Simulation summary

With transition-state theory on HSE06-D3(BJ)//r2SCAN+rVV10, we obtain for the reaction OH* + BuSH → SBu* + H2O (BuSH = butanethiol) on α-cristobalite SiO₂(101) surface with a single-silanol density of 4.9 nm⁻² (supercell area 1.63 nm², p_gas = 10 Pa) (remark: r2SCAN+rVV10 missed its lab check on sticking probabilities) a log₁₀ of the net reaction rate per surface site (s⁻¹) at 150 °C, side reactions ignored of -11.3, a log₁₀ of the net reaction rate per surface site (s⁻¹) at 250 °C, side reactions ignored of -9.5, a log₁₀ of the net reaction rate per surface site (s⁻¹) at 350 °C, side reactions ignored of -8.2 and a log₁₀ of the net reaction rate per surface site (s⁻¹) at 450 °C, side reactions ignored of -7.3.